Computed values

| compound | system | functional | remark | result |
|---|---|---|---|---|
| Si<sub>2</sub>Cl<sub>6</sub> on chlorinated monoclinic HfO<sub>2</sub>(-111) with 2.3 singly coordinated (terminal) and 6.9 bridging Cl per nm² | coverage 0.76 × 10¹⁴ cm⁻², molecular state | r²SCAN+rVV10 | - | min. nonbonded d(Cl···Cl), adsorbate-surface 3.51 Å; largest-magnitude change in Si-Si bond length on adsorption (signed) 0.034 Å; largest change in Si-Cl bond length on adsorption 0.007 Å |
| HfCl4 adsorbed on β-Si3N4(0001) with 6.0 Cl and 6.0 NH per nm² | coverage 0.67 per nm², intact | r²SCAN+rVV10 | - | min. nonbonded d(Cl···Cl), adsorbate-surface 3.65 Å; largest change in Hf-Cl bond length on adsorption 0.001 Å |
| SiCl<sub>4</sub> on Si<sub>0.5</sub>Ge<sub>0.5</sub>(100)-(2×1):Cl, one Cl on every dimer atom | coverage 0.82 × 10¹⁴ cm⁻², molecular state | r²SCAN+rVV10 | one random arrangement of the alloy | min. nonbonded d(Cl···Cl), adsorbate-surface 3.60 Å; largest change in Si-Cl bond length on adsorption 0.003 Å |
| SiCl<sub>4</sub> on the fully Ge–Cl terminated Ge(111) surface | coverage 0.80 × 10¹⁴ cm⁻², molecular state | r²SCAN+rVV10 | - | min. nonbonded d(Cl···Cl), adsorbate-surface 3.66 Å; largest change in Si-Cl bond length on adsorption 0.001 Å |